First-principles data

Crystal	Space group	System	Method	Remark	Result	experiment
ferroelectric TaLiO3	-	substitutional Cd on the Li site	DD-RSH-CAM	not converged with the cell's size; this method missed its lab check	transition level above valence band (+1/0) 6.23 eV; transition level below conduction band (+1/0) 0.31 eV	-
cubic ZnS	-	interstitial Si	DD-RSH-CAM	a lower state may be missing; this method missed its lab check	transition level above valence band (0/-1) 3.36 eV; transition level below conduction band (0/-1) 0.74 eV	-
rhombohedral AlLaO3	R-3c	substitutional Co on the Al site, total spin moment of 0 μB in the 0 charge state and 1 μB in the -1 charge state, with a metastable structure in the -1 charge state	DFT (r2SCAN)	a lower electronic state was found; this method missed its lab check	transition level above valence band (0/-1) 2.83 eV; transition level below conduction band (0/-1) 1.56 eV	-
rhombohedral TiBaO3	-	substitutional Ru on the Ba site	r²SCAN with HSE06 band edges	not converged with the cell's size; less sure for a partly filled d or f shell; the host's gap is unsure	transition level above valence band (0/-1) 3.21 eV; transition level below conduction band (0/-1) 0.75 eV	-
cubic BP	-	substitutional Nb on the B site	r²SCAN with HSE06 band edges	less sure for a partly filled d or f shell; a charge may not be stable	transition level above valence band (+2/+1) 0.53 eV; transition level below conduction band (+2/+1) 1.44 eV; transition level above valence band (+1/0) 0.66 eV; transition level below conduction band (+1/0) 1.30 eV	-
substitutional F on the Se site in a freestanding puckered GeSe monolayer	-	-	dielectric-dependent range-separated hybrid r²SCAN	the same atoms are lower as another defect; such values missed their lab check	transition level above valence band (0/-1) 1.25 eV; transition level below conduction band (0/-1) 1.41 eV; transition level relative to the vacuum level (0/-1) -4.27 eV	-
rock-salt MgO	-	missing O atom neighboring substitutional Ga on the Mg site, energetically preferred configuration in each charge state	DFT (r2SCAN)	not checked against measurements	transition level above valence band (0/-1) 5.16 eV; pressure coefficient of the transition level's height above the valence band (0/-1) 44 meV/GPa; pressure coefficient of the transition level's depth below the conduction band (0/-1) 17 meV/GPa	-
ZrHfO4	P-1	substitutional Rh on the Zr site, ordered alloy	hybrid DFT (HSE06)	less sure for a partly filled d or f shell; a charge may not be stable; an unsure finite-size correction; the carriers may be the host's own; the host's gap may be too narrow	transition level above valence band (-3/-5) 5.37 eV; transition level below conduction band (-3/-5) 0.08 eV	-
monoclinic ZrO2	P21/c	N on O's site next to Sc on Zr's site, in its lowest form at each charge	DFT (r2SCAN)	the pair may not be bound; its two charges lie on unlike sites or axes; not checked against measurements	transition level above valence band (+1/-2) 1.39 eV; pressure coefficient of the transition level's height above the valence band (+1/-2) 6 meV/GPa; pressure coefficient of the transition level's depth below the conduction band (+1/-2) -5 meV/GPa	-
bixbyite Sc2O3	-	missing O atom neighboring substitutional Mg on the Sc site, energetically preferred configuration in each charge state	hybrid DFT (HSE06)	its two charges lie on unlike sites or axes; not checked against measurements	transition level above valence band (+1/0) 3.92 eV; pressure coefficient of the transition level's height above the valence band (+1/0) -7 meV/GPa; pressure coefficient of the transition level's depth below the conduction band (+1/0) 16 meV/GPa	-
rhombohedral Bi2Te3	-	substitutional Sr on the Bi site	HSE06 + a hydrogenic model with r²SCAN's band mass	spin-orbit coupling matters here, and is left out; this method missed its lab check	transition level above valence band (0/-1) 0.00 eV; transition level below conduction band (0/-1) 0.86 eV	-
orthorhombic Si2CN4	Aea2	substitutional Be on the Si site	hybrid DFT (HSE06)	the host's gap may be too narrow	transition level above valence band (+1/0) 0.44 eV; transition level below conduction band (+1/0) 5.35 eV; transition level above valence band (0/-1) 0.97 eV; transition level below conduction band (0/-1) 4.81 eV; transition level above valence band (-1/-2) 1.71 eV; transition level below conduction band (-1/-2) 4.07 eV	-
platinum adatom on a single layer of GaS in vacuum, with no substrate	-	-	hybrid DFT (HSE06)	an unsure charge correction; such values missed their lab check	transition level above valence band (-1/-2) 3.41 eV; transition level below conduction band (-1/-2) -0.17 eV; transition level relative to the vacuum level (-1/-2) -3.37 eV	-
monoclinic ZnGaInO4	P2/m	interstitial F neighboring substitutional Li on the Zn site, no cation disorder, net spin moment per supercell 1 μB in charge state -1 and 0 μB in charge state -2	hybrid DFT (HSE06)	the pair isn't bound at some charges	transition level above valence band (-1/-2) 1.53 eV; transition level below conduction band (-1/-2) 1.49 eV	-
Al4Sb3As	P-43m	O on Sb's site, an ordered alloy	r²SCAN+rVV10 with HSE06 band edges	spin-orbit coupling matters here, and is left out; this method missed its lab check	transition level above valence band (+1/-1) 0.62 eV; transition level below conduction band (+1/-1) 0.80 eV	-
YAG (Al5Y3O12)	Ia-3d	substitutional Rh on the Al site, substitutional site 16a, coordination number 6 with O ligands, mean bond length at the site 1.92 Å	DD-RSH-CAM	less sure for a partly filled d or f shell; the host's gap may be too wide	transition level above valence band (+2/+1) 1.30 eV; transition level below conduction band (+2/+1) 6.78 eV; transition level above valence band (+1/0) 2.69 eV; transition level below conduction band (+1/0) 5.38 eV; transition level above valence band (0/-1) 5.88 eV; transition level below conduction band (0/-1) 2.20 eV	-
ScAl7N8	Cm	K on Sc's site, an ordered alloy	DD-RSH-CAM	-	transition level above valence band (-1/-2) 3.08 eV; transition level below conduction band (-1/-2) 2.92 eV	-
wurtzite AlN	P63mc	substitutional Cl on the N site, total spin moment of 1 μB in the +1 charge state and 0 μB in the 0 charge state, with a metastable structure in the 0 charge state	hybrid DFT (HSE06)	-	transition level above valence band (+1/0) 5.17 eV; transition level below conduction band (+1/0) 0.42 eV	-
zinc-blende ZnSe	F-43m	Cu on Zn's site, in its lowest form at each charge	hybrid DFT (HSE06)	not checked against measurements	transition level above valence band (0/-1) 0.66 eV; pressure coefficient of the transition level's height above the valence band (0/-1) -7 meV/GPa; pressure coefficient of the transition level's depth below the conduction band (0/-1) 79 meV/GPa	ZnSe (F-43m): defect level above the valence band = 0.6 eV (for Cu, acceptor, Zn site)
orthorhombic Si2N2O	Cmc21	substitutional Sb on the Si site, μ_tot(q = +1) = 0 μB, μ_tot(q = 0) = 1 μB	HISS	this method missed its lab check	transition level above valence band (+1/0) 3.83 eV; transition level below conduction band (+1/0) 3.60 eV	-
cubic La2O3	Ia-3	interstitial Ta	G0W0@r²SCAN + r²SCAN relaxation energies	a lower state may be missing; spin-orbit coupling matters here, and is left out; less sure for a partly filled d or f shell; r2SCAN misplaces the host's 4f levels; a charge may not be stable; the host's gap may be too narrow; a doubtful quasiparticle; not converged with the cell's size; not checked against measurements	transition level above valence band (0/-1) 4.69 eV	-
tetragonal TiPbO3	-	substitutional P on the O site, Wyckoff position 2c, coordinated by 2 Ti at an average distance of 1.97 Å	r²SCAN with HSE06 band edges	an unsure finite-size correction; the host's gap is unsure; this method missed its lab check	transition level above valence band (+5/-1) 1.73 eV; transition level below conduction band (+5/-1) 1.33 eV	-
wurtzite GaN	P63mc	Mg on Ga's site next to Mn on Ga's site, in its lowest form at each charge	DD-r²SCAN	not checked against measurements	transition level above valence band (0/-1) 1.53 eV; pressure coefficient of the transition level's height above the valence band (0/-1) 14 meV/GPa; pressure coefficient of the transition level's depth below the conduction band (0/-1) 23 meV/GPa	-
MgAl2O4 spinel	Fd-3m	Re on Al's site	G0W0@r²SCAN + r²SCAN relaxation energies	spin-orbit coupling matters here, and is left out; less sure for a partly filled d or f shell; a charge may not be stable; an unsure finite-size correction; the carriers may be the host's own; the host's gap may be too narrow; a doubtful quasiparticle; not converged with the cell's size; not checked against measurements	transition level above valence band (+4/+3) 0.55 eV	-